HSE06 run on trigonal titanium niobium carbide (TiNbC) (space group P3m1), P3m1 atomic arrangement with 50% mixed pairs (remark: doubtful: it includes the strain energy of another functional's geometry) finished: E_rel (reference: P-3m1 ordering, 12% unlike pairs) = 19.57 meV/atom
EAM (force field) run on TiNi4Pt5 (space group P4/mmm) finished: single-crystal elastic constant C44 = 78.81 GPa, VRH Poisson's ratio = 0.382, isotropic aggregate V_P = 4.139 km/s, polycrystalline transverse sound velocity = 1.810 km/s, θ_D from elastic constants = 257.0 K
vdW-DF-C09 run on PtTi4Al5 (space group P4/m), +2.4% uniaxial strain along [001], other dimensions held finished: average DOS within approximately ±0.2 eV of the Fermi level = 0.614 states/eV per atom
LDA run on Ca2Ni3As (space group R-3m), +3.6% shear strain between [0001] and [11-20] finished: average DOS within approximately ±0.2 eV of the Fermi level = 0.558 states/eV per atom